PBEsol on r2SCAN geometries run on Ru (P6₃/mmc, no. 194), vacancy-mediated migration of Co, on Ru's site, paired with a vacancy of Ru (remark: the same calculation in r2SCAN missed its lab check on differences between solutes) finished: activation energy of diffusion with equilibrium vacancies = 5.06 eV, extrinsic diffusion activation energy (fixed vacancy concentration) = 2.02 eV
r2SCAN with semicore states run on Ga-Zn-O in the amorphous phase (Ga:Zn at. ratio 1:2), Ga atom (bonded to 4 O at 1.79 to 1.92 Å), defect-free, quenched sample 2 (remark: such values missed their lab check; a learned potential made the glass) finished: NQCC C_Q for Ga-71 = 20.7 MHz
HSE06 run on vacant Si site near the boundary between Si₃N₄ and a Si(001) substrate, 9.3 Å into the Si from interface 2, at a site bonded to 4 Si (remark: one site in one model; a nearby site is lower; a lower state of another sort isn't counted; the defect moves or rebonds away from this site; this method missed its lab check; includes rebonding) finished: vertical charge transition level above the Si VBM (charge -1 → -2) = 1.25 eV, lattice relaxation energy following the vertical -1 → -2 transition = 0.33 eV, vertical charge transition level above the Si VBM (charge -2 → -1) = 0.70 eV, lattice relaxation energy following the vertical -2 → -1 transition = 0.22 eV, mass-weighted structural difference between the equilibrium geometries in charge states -1 and -2 = 3.0 amu^½ Å
LDA run on polar Pca2₁ ZrO₂ with cation-site fractions of 6.25% La and 6.25% Nb, stress-free, one quasi-random Zr28La2Nb2O64 cell, uniform polarization reversal through the tetragonal structure (remark: not checked against measurements) finished: total energy change on polarization reversal with the dopant configuration frozen = -5.7 meV per formula unit, spontaneous polarization P_s (half the switched charge along c) = 54.0 μC cm⁻²
PBEsol on r2SCAN geometries run on TaSi₂ (P6₂22, no. 180), S substituting for Si at the (0001) stacking fault, with a shift of 1/6[2-1-10] (remark: not checked against measurements) finished: ΔE_seg (site adjacent to the fault plane, nearest position, negative = segregation favored) = -0.249 eV, ΔE_seg (most favorable site near the fault, negative = segregation favored) = -0.433 eV
ωB97M-V//ωB97X-D3(BJ) run on gas-phase dissociative electron attachment e⁻ + InCpCl2 → InCl2 + Cp⁻ (remark: not checked against measurements) finished: thermochemical onset at 0 K = 0.41 eV
r2SCAN run on monoclinic HfO2 (P21/c), interstitial H next to interstitial H, charge 0, C1 symmetry, local vibrational mode: the highest of 4, mainly a stretch of H-H finished: harmonic wavenumber = 4283 cm⁻¹, wavenumber ν̃ in the harmonic approximation for ²H on both H sites of the defect = 3030 cm⁻¹
PBEsol run on H-terminated Si(110) (apart from the reaction site), band of the Si-P stretch of PH2 bonded to Si (mixed with the motion of the slab's own bonds; one mode per cell) at the reacting site after the step PH3(g) → PH2* + H* (at two bonded surface atoms (bare Si and bare Si)), 1.3 nm² cell (remark: the product may have lower forms) finished: harmonic wavenumber = 451 cm⁻¹
r2SCAN+rVV10 run on pseudomorphic Ni on Au(100), 2 monolayers finished: surface work function = 4.66 eV, min. distance, first deposited layer to substrate gold atoms = 2.67 Å, Bader charge per atom in the first layer = 0.11 e, absolute value of the Hirshfeld-projected spin moment per atom, top layer = 0.94 μ_B, first moment of the top layer's d-projected DOS relative to E_F = -1.58 eV
HSE06 run on HfSiO₄ (I4₁/amd, no. 141), (V_Si + V_O) complex, charge -1, spin 1/2, about C1 symmetry, nucleus: O with 2 Hf at 2.05 to 2.13 Å and 1 O at 2.22 Å, with the most spin (remark: this charge is never the stable one) finished: net p-electron spin within the atom's projector augmented-wave sphere = 0.704 electrons
HSE06 run on substitutional defect (NH₂)_S in an unsupported 2H-MoS₂ monolayer (remark: a charge is only barely stable) finished: stable charge state at midgap Fermi level = 0.00 e, upper limit of the stable charge-state range = 1 e, lowest thermodynamically stable charge state = -1 e
r2SCAN+rVV10 run on isolated Co atom on suspended defect-free single-layer h-BN, strained 6% biaxially in tension (remark: not checked against measurements; assumes that the spin changes freely) finished: through-sheet diffusion barrier from where the atom lands = 2.05 eV
RPBE ΔSCF on r2SCAN+rVV10 geometries run on pristine TiN (100) facet, C atom (bonded to H and 2 C; one of 3 alike) of intact adsorbed Pt(MeCp)Me3, coverage 0.86 per nm² (remark: not checked against measurements; partly dissociated, with a bond stretched by over 18%) finished: core-level C 1s binding-energy shift (relative to C bonded to H, 2 C and Pt in gaseous Pt(MeCp)Me3, 1.43, 1.43 and 2.33 Å from its heavy neighbours, after adding the adsorbate-free surface's work function) = -2.86 eV
HSE06 run on Sr-doped wurtzite Zn₀.₆₇Mg₀.₃₃O with Sr on 4.17% of cation sites, stress-free, one quasi-random Zn30Mg16Sr2O48 cell, single domain (remark: not checked against measurements) finished: piezoelectric constant e33 = 1.36 C m⁻², piezoelectric constant e31 = -0.57 C m⁻², piezoelectric constant e15 = -0.42 C m⁻², effective thin-film piezoelectric coefficient e31,f = -1.30 C m⁻²
r2SCAN+rVV10 run on H-covered Si(001)-2×1 with rebonded SB steps, reaction H* + H* → H2(g) (recombinative desorption) at two neighbouring rebonded atoms at a step's foot (Ge-H and Ge-H), 4.73 nm² cell finished: d(H–H) at the TS (bond formed) = 0.78 Å, TS bond length of the shorter of the two Ge–H bonds that are cleaved = 2.38 Å, transition-state interatomic distance of the Ge–H bond broken in the reaction, larger of two values = 2.40 Å, lower bound on ν‡ (imaginary mode, absolute value) = 181 cm⁻¹
r2SCAN run on rs-AlN with 4.17 cation% Lu, stress-free, one quasi-random Al46Lu2N48 cell (remark: the same calculation in r2SCAN+rVV10 missed its lab check) finished: energy relative to the wurtzite phase = 354.5 meV per formula unit
transition-state theory on rev-vdW-DF2//r2SCAN+rVV10 run on clean molybdenum (110) surface, reaction [C2H5O]* + Mo(cht)(CO)3 → [C2H5O]Mo(cht)(CO)2* + CO (Mo(cht)(CO)3 = tricarbonyl(cycloheptatriene)molybdenum) at a full inhibitor layer of ethanol (bound by EtOH → C2H5O* + ½ H2; 5.9 per nm²), less one molecule per cell,, 1.54 nm² cell, gas at 10 Pa (remark: not checked against measurements; from a constrained structure, not a true saddle; the reference layer relaxed to a lower form; the top may be a constrained point on the way into the layer; with estimated vibrations) finished: decadic logarithm of the rate coefficient in s⁻¹ for reaction out of the adsorbed state at 250 °C = -3.8
r2SCAN run on O vacancy near the SiO₂/GaN interface, polar faces of GaN, 5.9 Å into the amorphous SiO2 from interface 2, the N face, (000-1), of GaN against SiO2, at a site bonded to 2 Si (remark: one site in one model; includes a wider rearrangement of the stack; not converged with the cell's size; the same calculation in HSE06 missed its lab check) finished: (+2/0) charge transition level above the VBM of GaN = 1.64 eV
rev-vdW-DF2 run on cyclo[CH₂CH₂CH₂CH₂CH] in the adsorbed state on the silicon-terminated (10-11) facet of the hexagonal polymorph of MoSi₂ (remark: this method missed its lab check) finished: reaction energy of formation from gaseous CH₄ and gaseous H₂ = 3.13 eV
ωB97M-V//ωB97X-D3(BJ) run on gas-phase dissociation InMe2(OiPr) → InMe(OiPr) + CH3 (remark: not checked against measurements) finished: bond strength (BDE, 0 K) = 2.68 eV
HSE06 on r2SCAN+rVV10 geometries run on (Mg, O)-codoped rock-salt GaN with 4.17% of the cations replaced by Mg and 4.17% of the anions by O, stress-free, one quasi-random Ga46Mg2N46O2 cell (remark: not checked against measurements) finished: ΔE_v relative to wurtzite (anion alignment) = 0.18 eV, conduction band minimum relative to that of the wurtzite phase, anion-aligned = -1.01 eV
r2SCAN + SOC + Boltzmann transport with a constant relaxation time run on La3Al (Pm-3m), r2SCAN structure (remark: the same calculation in r2SCAN missed its lab check on Hall coefficients for a constant mean free path; the lattice has imaginary phonons at 295 K in one or more functionals) finished: ordinary Hall coefficient for ω_cτ ≪ 1 at 295 K (R_H < 0 for electrons) = -0.751 ×10⁻¹⁰ m³/C
r2SCAN+rVV10 run on non-polar orthorhombic (Pbcn) HfO2 with Sn on 18.8% of the cation sites, stress-free, one quasi-random Hf26Sn6O64 cell (remark: not checked against measurements) finished: E − E_Pca2_1 = -5.2 meV per formula unit
r2SCAN+rVV10//rev-vdW-DF2 run on the reaction CH3C(CH)CH2* + O* → CH3C(CH)CH* + OH* on W(110) (remark: not checked against measurements) finished: energy of reaction with all species adsorbed separately = 0.77 eV
PBEsol ΔSCF on r2SCAN+rVV10 geometries run on bare Co(0001), surface Co atom (bonded to 9 Co, and to Cl and Hf of the adsorbate; 0.1 Å above the adsorbate-free surface's top heavy atom) beside the adsorbed product of the step HfCl4 → HfCl3* + Cl*, coverage 1.19 per nm² (remark: its lab check passed, but had no case like this; its calibration, in a metal, may not carry over; the product may have lower forms; about the mean of a spin-split line) finished: E_B(Co 2p3/2) (E_F = 0, calibrated to one experimental line) = 778.18 eV
r2SCAN-D4//PBE0-D3(BJ) run on gas-phase reaction In(NEt2)3 → InH(NEt2)2 + EtN=CHMe (remark: not checked against measurements) finished: reaction enthalpy at 298 K = 74.4 kJ mol⁻¹
ωB97M-V//ωB97X-D3(BJ) run on gaseous GaMe2(CH2Ph), name: (benzyl)dimethylgallium finished: C 2p character of the orbital vacated on vertical ionization = 88 %, Ga 4p character of the orbital vacated on vertical ionization = 4 %, √⟨r²⟩ of the orbital emptied upon vertical ionization = 2.3 Å
r2SCAN+rVV10 run on Sc-substituted polar orthorhombic Hf₀.₅Zr₀.₅O₂ with Sc on 12.5% of cation sites and 3.12% of the O sites vacant to compensate it, (001) film at 0% biaxial strain, one quasi-random Hf14Zr14Sc4O62 cell, single domain, axis 1 the long one and 3 along the polarization as counted from fluorite (remark: not checked against measurements) finished: stiffness tensor element c44 = 70 GPa, stiffness tensor element c55 = 61 GPa, stiffness tensor element c66 = 93 GPa
r2SCAN run on amorphous In-Ga-Zn oxide (In:Ga:Zn = 10:1:1), O atom (bonded to 4 In; 3.31 Å from the defect) at interstitial H (charge -1; as a hydroxyl; nearest metals In at 2.6 Å, In at 2.6 Å, In at 2.8 Å, In at 2.9 Å and In at 3.0 Å) (remark: such values missed their lab check; a learned potential made the glass; it may ionize in a larger cell; metals trap two of the electrons, and in HSE06 such forms are almost never as stable as charge +1; includes a lasting rearrangement of the glass) finished: oxygen-17 quadrupolar coupling C_Q = -2.29 MHz, electric field gradient asymmetry parameter = 0.45
BEEF-vdW on rescaled rev-vdW-DF2 geometries run on gallium substituted for one ruthenium atom 2.2 Å beneath the CsCl-type RuSi(110) surface terminated by both ruthenium and silicon (remark: the same calculation in rev-vdW-DF2 missed its lab check on pure metals) finished: E_form(Ga_Ru) with respect to GaH₃(g) − 3/2 H₂(g) and solid Ru = 1.12 eV, segregation energy relative to the equivalent site 4.2 Å below the surface (negative if this site is favored) = -0.82 eV
ωB97M-V//ωB97X-D3(BJ) run on SnF⁻ + F dissociation channel of electron attachment to an isolated SnF₂ molecule (remark: not checked against measurements) finished: thermochemical onset at 0 K = 4.16 eV
ωB97X-D3(BJ) run on gaseous CCl3I⁺, doublet, in loosely held pieces, cation of: trichloroiodomethane finished: shortest C–Cl interatomic distance = 1.639 Å, C–I interatomic distance = 3.645 Å